Calculated properties

GGA-PBEsol gives the platinum contact to the (110) face of germanium through a spacer of ZnSe 3 planes thick a log10 of the gap-state density at midgap of 13.36 per eV and cm² and a work of separation of 0.930 J m-2.
GGA-PBEsol predicts that rhodium on a film of 1 MgS atomic layers on (110)-oriented InP has a log10 of the gap-state density at midgap of 13.75 per eV and cm², a work of separation of 1.26 J m-2 and a slope parameter S of 0.49.
GGA-PBEsol predicts that iridium on a film of 2 AlP atomic layers on (110)-oriented GaP has a log10 of the gap-state density at midgap of 13.40 per eV and cm² and a work of separation of 2.27 J m-2.
GGA-PBEsol gives titanium on a film of 2 MgS atomic layers on (110)-oriented GaP a log10 of the gap-state density at midgap of 13.00 per eV and cm² and a work of separation of 1.38 J m-2.